First-principles data

According to PET-OMat-S (machine-learned potential), PbSi2CGe2 [P3m1] has an elastic stiffness constant C44 of 37.62 GPa, a polycrystalline Poisson's ratio ν (Hill average) of 0.231, a longitudinal sound velocity v_l (polycrystalline) of 4.873 km/s, an aggregate shear-wave velocity V_S of 2.882 km/s and an elastic Debye temperature θ_D of 344.8 K.
At the PBEsol level, MgZn₃Se₄ [#215] shows an elastic stiffness constant C44 of 32.55 GPa, a polycrystalline Poisson's ratio ν (Hill average) of 0.327, a longitudinal sound velocity v_l (polycrystalline) of 4.380 km/s, an aggregate shear-wave velocity V_S of 2.221 km/s and an elastic Debye temperature θ_D of 259.8 K.
According to MACE-MPA-0 (machine-learned potential), RuCo₄Al₅ [#123] has an elastic stiffness constant C44 of 130.7 GPa, a polycrystalline Poisson's ratio ν (Hill average) of 0.247, a longitudinal sound velocity v_l (polycrystalline) of 7.205 km/s, an aggregate shear-wave velocity V_S of 4.177 km/s and an elastic Debye temperature θ_D of 602.3 K.
At the SevenNet-0 (machine-learned potential) level, Sc₃MoRu₄ [#123] shows an elastic stiffness constant C44 of 40.79 GPa, a polycrystalline Poisson's ratio ν (Hill average) of 0.391, a longitudinal sound velocity v_l (polycrystalline) of 5.400 km/s, an aggregate shear-wave velocity V_S of 2.283 km/s and an elastic Debye temperature θ_D of 304.2 K.
According to PET-MAD-S 1.6 (machine-learned potential), CsRbCa₂Bi₂ [#99] has an elastic stiffness constant C44 of 7.03 GPa, a polycrystalline Poisson's ratio ν (Hill average) of 0.226, a longitudinal sound velocity v_l (polycrystalline) of 2.564 km/s, an aggregate shear-wave velocity V_S of 1.526 km/s and an elastic Debye temperature θ_D of 142.3 K.
At the MACE-MPA-0 (machine-learned potential) level, BaNi₃Ag₂ [#191] shows an elastic stiffness constant C44 of 34.44 GPa, a polycrystalline Poisson's ratio ν (Hill average) of 0.314, a longitudinal sound velocity v_l (polycrystalline) of 3.892 km/s, an aggregate shear-wave velocity V_S of 2.028 km/s and an elastic Debye temperature θ_D of 254.9 K.
At the MACE-MPA-0+D3(BJ) (machine-learned potential) level, Sr₃Bi₂Se₆ [#166] shows an elastic stiffness constant C44 of 27.98 GPa and a polycrystalline Poisson's ratio ν (Hill average) of 0.268.
According to SevenNet-0 (machine-learned potential), Ga₄GeSb₂Se [#121] has an elastic stiffness constant C44 of 16.51 GPa, a polycrystalline Poisson's ratio ν (Hill average) of 0.323, a longitudinal sound velocity v_l (polycrystalline) of 3.318 km/s, an aggregate shear-wave velocity V_S of 1.697 km/s and an elastic Debye temperature θ_D of 187.9 K.
At the PET-OMat-S (machine-learned potential) level, Sr₂YS₃ [#164] shows an elastic stiffness constant C44 of 50.91 GPa, a polycrystalline Poisson's ratio ν (Hill average) of 0.236, a longitudinal sound velocity v_l (polycrystalline) of 5.320 km/s, an aggregate shear-wave velocity V_S of 3.128 km/s and an elastic Debye temperature θ_D of 352.7 K.
At the PET-OMAD-S (machine-learned potential) level, Ag₂HgSbTe₄ [#121] shows an elastic stiffness constant C44 of 11.45 GPa, a polycrystalline Poisson's ratio ν (Hill average) of 0.398, a longitudinal sound velocity v_l (polycrystalline) of 2.842 km/s, an aggregate shear-wave velocity V_S of 1.172 km/s and an elastic Debye temperature θ_D of 122.3 K.
At the PET-MAD-S 1.6 (machine-learned potential) level, BaSrAuGe [#160] shows an elastic stiffness constant C44 of 2.55 GPa and a polycrystalline Poisson's ratio ν (Hill average) of 0.270.
According to PET-OMAD-S (machine-learned potential), CaMg5Sb4 [P-3m1] has an elastic stiffness constant C44 of 22.65 GPa, a polycrystalline Poisson's ratio ν (Hill average) of 0.277, a longitudinal sound velocity v_l (polycrystalline) of 4.213 km/s, an aggregate shear-wave velocity V_S of 2.340 km/s and an elastic Debye temperature θ_D of 259.7 K.
According to MACE-MPA-0+D3(BJ) (machine-learned potential), YScCO [#186] has an elastic stiffness constant C44 of 43.53 GPa, a polycrystalline Poisson's ratio ν (Hill average) of 0.326, a longitudinal sound velocity v_l (polycrystalline) of 6.868 km/s, an aggregate shear-wave velocity V_S of 3.487 km/s and an elastic Debye temperature θ_D of 469.1 K.
At the PBEsol level, Cd3ZnS2Te2 [R3m] shows an elastic stiffness constant C44 of 13.85 GPa, a polycrystalline Poisson's ratio ν (Hill average) of 0.350, a longitudinal sound velocity v_l (polycrystalline) of 3.708 km/s, an aggregate shear-wave velocity V_S of 1.781 km/s and an elastic Debye temperature θ_D of 197.1 K.
According to PET-MAD-S 1.6 (machine-learned potential), In₅GaP₄Sb₂ [#156] has an elastic stiffness constant C44 of 24.36 GPa, a polycrystalline Poisson's ratio ν (Hill average) of 0.295, a H_V (empirical estimate) of 4.037 GPa, a longitudinal sound velocity v_l (polycrystalline) of 4.259 km/s, an aggregate shear-wave velocity V_S of 2.296 km/s and an elastic Debye temperature θ_D of 252.5 K.
According to MACE-MPA-0 (machine-learned potential), PtFe₂Ni [#166] has an elastic stiffness constant C44 of 61.66 GPa, a polycrystalline Poisson's ratio ν (Hill average) of 0.337, a longitudinal sound velocity v_l (polycrystalline) of 4.955 km/s, an aggregate shear-wave velocity V_S of 2.455 km/s and an elastic Debye temperature θ_D of 348.3 K.